DFT results

When La2LuAlO6 (C2/m, no. 12) is calculated with LAK, the hole effective mass (harmonic mean over directions) is 1.408 mₑ. We ran SevenNet-0 (machine-learned potential) on HfNbCl6 (Fm-3m, no. 225) and found that its polycrystalline P-wave velocity is 4.147 km s⁻¹, its isotropic aggregate V_S is 2.181 km s⁻¹ and its elastic-constant Debye temperature T_D is 233.1 K. We ran PBE on Zn4SnGeSi2N8 (P1, no. 1) and found that its lattice parameter along the a axis is 5.232 Å, its lattice constant b is 5.481 Å, its unit-cell edge length c is 6.500 Å, its density is 5.534 g cm⁻³, its average nearest-neighbor distance is 1.869 Å and its shortest Sn nearest-neighbour distance is 2.035 Å. When Pd2GeSi (Pmma) is calculated with LDA, the density of states N(E) averaged over approximately E_F ± 0.2 eV is 0.249 states/eV per atom. When ordered Cd0.25Zn0.75O (Cm, no. 8) (under biaxial strain of +1.2% in the (001) plane) is calculated with PET-OMat-S (machine-learned potential), the energy relative to the unstrained structure is 1.796 meV/atom and the average in-plane stress (tensile positive) is 1.754 GPa. When ordered ZnSe0.5Te0.5 (P3m1, no. 156) (under biaxial strain of -1% in the (11-20) plane) is calculated with PBE+D3, the computed band gap is 0.55 eV. In experiments on unstrained ZnSe0.5Te0.5 (alloy, F-43m), the band gap is 2.3 eV. When TaW2MoN4 (P-3m1, no. 164) is calculated with PBE, the computed band gap is 0.00 eV. When Co4Pd (Cmcm) (+3% uniaxial strain along [100], other dimensions held) is calculated with PBE, the average nearest-neighbor distance is 2.494 Å, the shortest Co nearest-neighbour distance is 2.467 Å and the maximum first-shell bond length around cobalt is 3.119 Å.